Calculated properties

K2LiInAs2 in #64, temperature: 300
functional: r2SCAN meta-GGA
lattice contribution to the thermal conductivity at 300 K, maximized over direction (Boltzmann equation, r2SCAN functional): 2.16 W/(m·K)
average lattice thermal conductivity κL at 300 K without isotope scattering (Boltzmann transport equation, r2SCAN): 1.76 W/(m·K)
four-phonon contribution to the total scattering rate of heat-carrying phonons at 300 K (BTE, r2SCAN): 7 %
r2SCAN BTE mean free path Λ50 at 50% thermal conductivity accumulation at 300 K: 23.2 nm

Na3Cd2TaO6 in #12
functional: r2SCAN meta-GGA
lattice contribution to the thermal conductivity at 300 K, maximized over direction (Boltzmann equation, r2SCAN functional): 4.28 W/(m·K)
r2SCAN BTE mean free path Λ50 at 50% thermal conductivity accumulation at 300 K: 37.0 nm
average lattice thermal conductivity κL at 300 K without isotope scattering (Boltzmann transport equation, r2SCAN): 3.83 W/(m·K)
four-phonon contribution to the total scattering rate of heat-carrying phonons at 300 K (BTE, r2SCAN): 11 %

γ0-Li2MgSiO4
functional: r2SCAN meta-GGA
lattice contribution to the thermal conductivity at 300 K, maximized over direction (Boltzmann equation, r2SCAN functional): 11.42 W/(m·K)
r2SCAN BTE mean free path Λ50 at 50% thermal conductivity accumulation at 300 K: 52.4 nm
average lattice thermal conductivity κL at 300 K without isotope scattering (Boltzmann transport equation, r2SCAN): 10.82 W/(m·K)
four-phonon contribution to the total scattering rate of heat-carrying phonons at 300 K (BTE, r2SCAN): 5 %

Li4O(O2) in C2/m, temperature: 300
functional: r2SCAN meta-GGA
lattice contribution to the thermal conductivity at 300 K, maximized over direction (Boltzmann equation, r2SCAN functional): 8.55 W/(m·K)
average lattice thermal conductivity κL at 300 K without isotope scattering (Boltzmann transport equation, r2SCAN): 6.91 W/(m·K)
four-phonon contribution to the total scattering rate of heat-carrying phonons at 300 K (BTE, r2SCAN): 12 %
r2SCAN BTE mean free path Λ50 at 50% thermal conductivity accumulation at 300 K: 10.4 nm

ZnBe2N2 in I4/mmm, temperature: 300
functional: r2SCAN meta-GGA
lattice contribution to the thermal conductivity at 300 K, maximized over direction (Boltzmann equation, r2SCAN functional): 69.66 W/(m·K)
lowest directional κL at 300 K (r2SCAN): 62.77 W/(m·K)
κph anisotropy (most conductive over least conductive direction) at T = 300 K in r2SCAN: 1.1
average lattice thermal conductivity κL at 300 K without isotope scattering (Boltzmann transport equation, r2SCAN): 71.51 W/(m·K)
r2SCAN BTE mode-averaged phonon linewidth normalized by frequency at 300 K: 0.7 %
relative coherence contribution to the lattice thermal conductivity at 300 K (BTE, r2SCAN): 0.0 %

SrLaBr5 in #176
functional: r2SCAN meta-GGA
lattice contribution to the thermal conductivity at 300 K, maximized over direction (Boltzmann equation, r2SCAN functional): 0.80 W/(m·K)
r2SCAN BTE mean free path Λ50 at 50% thermal conductivity accumulation at 300 K: 13.5 nm
average lattice thermal conductivity κL at 300 K without isotope scattering (Boltzmann transport equation, r2SCAN): 0.72 W/(m·K)
four-phonon contribution to the total scattering rate of heat-carrying phonons at 300 K (BTE, r2SCAN): 5 %

calciotantite (CaTa4O11), temperature: 300
functional: r2SCAN meta-GGA
lattice contribution to the thermal conductivity at 300 K, maximized over direction (Boltzmann equation, r2SCAN functional): 3.27 W/(m·K)
average lattice thermal conductivity κL at 300 K without isotope scattering (Boltzmann transport equation, r2SCAN): 2.49 W/(m·K)
four-phonon contribution to the total scattering rate of heat-carrying phonons at 300 K (BTE, r2SCAN): 14 %
r2SCAN BTE mean free path Λ50 at 50% thermal conductivity accumulation at 300 K: 20.2 nm

PrPtSb in #216, temperature: 300
functional: r2SCAN meta-GGA
lattice contribution to the thermal conductivity at 300 K, maximized over direction (Boltzmann equation, r2SCAN functional): 2.07 W/(m·K)
average lattice thermal conductivity κL at 300 K without isotope scattering (Boltzmann transport equation, r2SCAN): 2.07 W/(m·K)
four-phonon contribution to the total scattering rate of heat-carrying phonons at 300 K (BTE, r2SCAN): 17 %
r2SCAN BTE mean free path Λ50 at 50% thermal conductivity accumulation at 300 K: 40.9 nm

Zr2N2Se in #194, temperature: 300
functional: r2SCAN meta-GGA
lattice contribution to the thermal conductivity at 300 K, maximized over direction (Boltzmann equation, r2SCAN functional): 21.27 W/(m·K)
average lattice thermal conductivity κL at 300 K without isotope scattering (Boltzmann transport equation, r2SCAN): 20.24 W/(m·K)
four-phonon contribution to the total scattering rate of heat-carrying phonons at 300 K (BTE, r2SCAN): 5 %
r2SCAN BTE mean free path Λ50 at 50% thermal conductivity accumulation at 300 K: 43.8 nm

Ra2LaTaO6 in #12, temperature: 300
functional: r2SCAN meta-GGA
lattice contribution to the thermal conductivity at 300 K, maximized over direction (Boltzmann equation, r2SCAN functional): 1.15 W/(m·K)
lowest directional κL at 300 K (r2SCAN, phonon BTE): 1.10 W/(m·K)
κL anisotropy (max/min) at 300 K from the r²SCAN phonon BTE: 1.04
average lattice thermal conductivity κL at 300 K without isotope scattering (Boltzmann transport equation, r2SCAN): 1.13 W/(m·K)
r2SCAN BTE mode-averaged phonon linewidth normalized by frequency at 300 K: 7.6 %
relative coherence contribution to the lattice thermal conductivity at 300 K (BTE, r2SCAN): 34 %

Ba2P7Cl in #11, temperature: 300
functional: r²SCAN+rVV10
lattice contribution to the thermal conductivity at 300 K, maximized over direction (Boltzmann equation, r2SCAN functional): 0.60 W/(m·K)
lowest directional κL at 300 K (r2SCAN, phonon BTE): 0.48 W/(m·K)
κL anisotropy (max/min) at 300 K from the r²SCAN phonon BTE: 1.26
average lattice thermal conductivity κL at 300 K without isotope scattering (Boltzmann transport equation, r2SCAN): 0.53 W/(m·K)
mean relative phonon linewidth at 300 K (dispersion-corrected r2SCAN): 6.0 %
proportion of κ_lat due to interband phonon tunnelling at 300 K (r2SCAN with vdW interactions): 24 %

zircon-type NbBO4
functional: r2SCAN meta-GGA
lattice contribution to the thermal conductivity at 300 K, maximized over direction (Boltzmann equation, r2SCAN functional): 45.77 W/(m·K)
r2SCAN BTE mean free path Λ50 at 50% thermal conductivity accumulation at 300 K: 109.3 nm
average lattice thermal conductivity κL at 300 K without isotope scattering (Boltzmann transport equation, r2SCAN): 38.45 W/(m·K)
four-phonon contribution to the total scattering rate of heat-carrying phonons at 300 K (BTE, r2SCAN): 2 %

Ba3Ir(CN)3 in #176, temperature: 300
functional: r2SCAN meta-GGA
lattice contribution to the thermal conductivity at 300 K, maximized over direction (Boltzmann equation, r2SCAN functional): 2.68 W/(m·K)
lowest directional κL at 300 K (r2SCAN): 1.45 W/(m·K)
κph anisotropy (most conductive over least conductive direction) at T = 300 K in r2SCAN: 1.9
average lattice thermal conductivity κL at 300 K without isotope scattering (Boltzmann transport equation, r2SCAN): 1.87 W/(m·K)
mean relative phonon linewidth at 300 K (r2SCAN): 3.7 %
relative coherence contribution to the lattice thermal conductivity at 300 K (BTE, r2SCAN): 9 %

Li3SrCuN2 in #74, temperature: 300
functional: r2SCAN meta-GGA
lattice contribution to the thermal conductivity at 300 K, maximized over direction (Boltzmann equation, r2SCAN functional): 12.96 W/(m·K)
average lattice thermal conductivity κL at 300 K without isotope scattering (Boltzmann transport equation, r2SCAN): 7.99 W/(m·K)
four-phonon contribution to the total scattering rate of heat-carrying phonons at 300 K (BTE, r2SCAN): 16 %
r2SCAN BTE mean free path Λ50 at 50% thermal conductivity accumulation at 300 K: 13.3 nm

ZnTiN2 in I-42d, temperature: 300
functional: r2SCAN meta-GGA
lattice contribution to the thermal conductivity at 300 K, maximized over direction (Boltzmann equation, r2SCAN functional): 30.07 W/(m·K)
average lattice thermal conductivity κL at 300 K without isotope scattering (Boltzmann transport equation, r2SCAN): 28.89 W/(m·K)
four-phonon contribution to the total scattering rate of heat-carrying phonons at 300 K (BTE, r2SCAN): 4 %
r2SCAN BTE mean free path Λ50 at 50% thermal conductivity accumulation at 300 K: 163.4 nm

zircon-type YAsO4 in #141, temperature: 300, grain: 20
functional: r2SCAN meta-GGA
lattice contribution to the thermal conductivity at 300 K, maximized over direction (Boltzmann equation, r2SCAN functional): 17.94 W/(m·K)
average lattice thermal conductivity κL at 300 K without isotope scattering (Boltzmann transport equation, r2SCAN): 13.38 W/(m·K)
four-phonon contribution to the total scattering rate of heat-carrying phonons at 300 K (BTE, r2SCAN): 6 %
r2SCAN BTE mean free path Λ50 at 50% thermal conductivity accumulation at 300 K: 36.7 nm

xenotime-type LuAsO4
functional: r2SCAN meta-GGA
lattice contribution to the thermal conductivity at 300 K, maximized over direction (Boltzmann equation, r2SCAN functional): 12.45 W/(m·K)
r2SCAN BTE mean free path Λ50 at 50% thermal conductivity accumulation at 300 K: 50.3 nm
average lattice thermal conductivity κL at 300 K without isotope scattering (Boltzmann transport equation, r2SCAN): 10.65 W/(m·K)
four-phonon contribution to the total scattering rate of heat-carrying phonons at 300 K (BTE, r2SCAN): 4 %

Tl2HfSe3 in #11, temperature: 300
functional: r²SCAN+rVV10
lattice contribution to the thermal conductivity at 300 K, maximized over direction (Boltzmann equation, r2SCAN functional): 1.06 W/(m·K)
lowest directional κL at 300 K (r2SCAN, phonon BTE): 0.45 W/(m·K)
κL anisotropy (max/min) at 300 K from the r²SCAN phonon BTE: 2.37
average lattice thermal conductivity κL at 300 K without isotope scattering (Boltzmann transport equation, r2SCAN): 0.69 W/(m·K)
mean relative phonon linewidth at 300 K (dispersion-corrected r2SCAN): 3.8 %
proportion of κ_lat due to interband phonon tunnelling at 300 K (r2SCAN with vdW interactions): 16 %

RhBO3 in #167, temperature: 300
functional: r2SCAN meta-GGA
lattice contribution to the thermal conductivity at 300 K, maximized over direction (Boltzmann equation, r2SCAN functional): 65.51 W/(m·K)
average lattice thermal conductivity κL at 300 K without isotope scattering (Boltzmann transport equation, r2SCAN): 63.32 W/(m·K)
four-phonon contribution to the total scattering rate of heat-carrying phonons at 300 K (BTE, r2SCAN): 3 %
r2SCAN BTE mean free path Λ50 at 50% thermal conductivity accumulation at 300 K: 153.8 nm

Ti3Ru2CuSb3 in #44, temperature: 300
functional: r2SCAN meta-GGA
lattice contribution to the thermal conductivity at 300 K, maximized over direction (Boltzmann equation, r2SCAN functional): 12.79 W/(m·K)
lowest directional κL at 300 K (r2SCAN, phonon BTE): 11.19 W/(m·K)
κL anisotropy (max/min) at 300 K from the r²SCAN phonon BTE: 1.14
average lattice thermal conductivity κL at 300 K without isotope scattering (Boltzmann transport equation, r2SCAN): 12.15 W/(m·K)
r2SCAN BTE mode-averaged phonon linewidth normalized by frequency at 300 K: 0.5 %
r2SCAN BTE mean free path Λ50 at 50% thermal conductivity accumulation at 300 K: 68.3 nm

CuScS2 in P3m1, temperature: 300
functional: r²SCAN+rVV10
lattice contribution to the thermal conductivity at 300 K, maximized over direction (Boltzmann equation, r2SCAN functional): 5.48 W/(m·K)
lowest directional κL at 300 K (r2SCAN, phonon BTE): 3.85 W/(m·K)
κL anisotropy (max/min) at 300 K from the r²SCAN phonon BTE: 1.42
average lattice thermal conductivity κL at 300 K without isotope scattering (Boltzmann transport equation, r2SCAN): 4.96 W/(m·K)
r2SCAN BTE mode-averaged phonon linewidth normalized by frequency at 300 K: 2.8 %
relative coherence contribution to the lattice thermal conductivity at 300 K (BTE, r2SCAN): 3 %

SrCo2PtO6 in #12, temperature: 300
functional: r2SCAN meta-GGA
lattice contribution to the thermal conductivity at 300 K, maximized over direction (Boltzmann equation, r2SCAN functional): 26.97 W/(m·K)
lowest directional κL at 300 K (r2SCAN): 5.43 W/(m·K)
κph anisotropy (most conductive over least conductive direction) at T = 300 K in r2SCAN: 5.0
average lattice thermal conductivity κL at 300 K without isotope scattering (Boltzmann transport equation, r2SCAN): 18.21 W/(m·K)
mean relative phonon linewidth at 300 K (r2SCAN): 0.6 %
relative coherence contribution to the lattice thermal conductivity at 300 K (BTE, r2SCAN): 1 %

Cs2Cu2SnS4 in #5, temperature: 300
functional: r2SCAN meta-GGA
lattice contribution to the thermal conductivity at 300 K, maximized over direction (Boltzmann equation, r2SCAN functional): 0.67 W/(m·K)
average lattice thermal conductivity κL at 300 K without isotope scattering (Boltzmann transport equation, r2SCAN): 0.43 W/(m·K)
mean relative phonon linewidth at 300 K (r2SCAN): 5.8 %
r2SCAN coherence fraction κC/(κP + κC) at 300 K: 26 %
four-phonon contribution to the total scattering rate of heat-carrying phonons at 300 K (BTE, r2SCAN): 19 %
r2SCAN BTE mean free path Λ50 at 50% thermal conductivity accumulation at 300 K: 6.9 nm

La2AlRhO6 in R-3, temperature: 300
functional: r2SCAN meta-GGA
lattice contribution to the thermal conductivity at 300 K, maximized over direction (Boltzmann equation, r2SCAN functional): 3.19 W/(m·K)
lowest directional κL at 300 K (r2SCAN, phonon BTE): 2.66 W/(m·K)
κL anisotropy (max/min) at 300 K from the r²SCAN phonon BTE: 1.20
average lattice thermal conductivity κL at 300 K without isotope scattering (Boltzmann transport equation, r2SCAN): 2.84 W/(m·K)
mean relative phonon linewidth at 300 K (r2SCAN): 3.2 %
r2SCAN BTE mean free path Λ50 at 50% thermal conductivity accumulation at 300 K: 3.8 nm